DFT results

RPBE//r²SCAN+rVV10 predicts that the etch step (*Ge)(*GeH)2GeF + HF(g) + NH3(g) → (*GeH)2GeF2 + *GeH + NH3(g) (HF breaking the Ge-Ge back bond, with NH3 as the proton's relay) on (110) surface of germanium with every outermost atom terminated by a single hydrogen atom (lateral cell size: 1.36 nm²) (remark: r2SCAN+rVV10 missed its lab check on barriers; a higher saddle may lie on the way; a lower path may exist; the saddle covers only a later part of the step) has a forward barrier from the adsorbed state of 1.95 eV and an E(TS) − E(separated reactants) of 1.35 eV. HSE06-D3(BJ)//r²SCAN+rVV10 predicts that the etch step (*O)2SiF2 + HF(g) → (*O)SiF3 + *OH (HF breaking the Si-O back bond, with a neighbouring group of the surface as the proton's relay; once the site has reacted with 1 HF) on α-cristobalite SiO2 (101) slab, NH2 coverage 4.9 nm⁻² (lateral cell size: 1.63 nm²) (remark: r2SCAN+rVV10 missed its lab check on barriers; the surface is metastable, as it has a lower form) has a forward barrier from the adsorbed state of 0.81 eV, an E(TS) − E(separated reactants) of 0.20 eV and a reverse barrier height of 0.59 eV. r²SCAN+rVV10 predicts that the etch step (*Si)SiCl3 + Cl(g) → *Si• + SiCl4(g) (Cl• breaking the last Si-Si back bond; once the site has reacted with 2 HCl) on Si(100)-(2×1):H with one H on each dimer atom (in-plane supercell area: 1.18 nm2) (remark: this method missed its lab check on barriers; a barrierless path may exist; semilocal DFT tends to lower or remove radicals' barriers; the path was followed in a higher electronic state) has an activation energy E_a, referenced to the adsorbed state of 0.27 eV and a reverse barrier from the adsorbed products of 2.59 eV.